DFT results

Formula	Symmetry	Case	Method	Enthalpy of formation [eV atom⁻¹]
Ba3Fe2PtO9	P63mc	-	r2SCAN	-2.1
RuSiGe (Ge content 37.5%)	P213	random-alloy phase	r2SCAN	-0.5
GaSeS (S content 75%)	P63/mmc	random-alloy phase	r2SCAN+rVV10	-0.7
AgAl0.125Ga0.875Se2	I-42d	random-alloy phase	r2SCAN	-0.6
BeSSe (Se content 89.2%)	F-43m	random-alloy phase	r2SCAN	-1.0
B0.967Ru0.033As	F-43m	random-alloy phase	r2SCAN	-0.1
ZnAlGaO4	Fd-3m	random-alloy phase	r2SCAN	-2.4
YSbI6	C2	-	r2SCAN+rVV10	-1.0
Ba(Fe0.25Ir0.75)2P2	I4/mmm	random-alloy phase	r2SCAN	-0.9
Ti0.641Zr0.359S2	P-3m1	random-alloy phase	r2SCAN+rVV10	-1.6
Sr2PtAl intermetallic	R3m	-	r2SCAN+rVV10	-0.7
Ta2.25V0.75B2	P4/mbm	random-alloy phase	r2SCAN	-0.7